Calculated properties

According to r2SCAN+rVV10, 3-hexyne adsorbed on amorphous SiO2 with 2.1 OSiMe3 and 2.1 OH per nm² (coverage 0.69 per nm², intact) (remark: distant slab atoms move, so it may depend on the cell's size; one small patch, and a learned potential made the glass; the surface is metastable, as it has a lower form; at best metastable, as a reacted form is lower in r2SCAN+rVV10) has a shortest nonbonded distance from adsorbate H to surface O of 2.43 Å.